Computed values

Q: What does rev-vdW-DF2 give for neutral interstitial P in triclinic In$_{3}$N$_{2}$P (space group P1, triclinic) (24-atom host supercell)?
A: The calculated gap between filled and empty levels is 0.000 eV.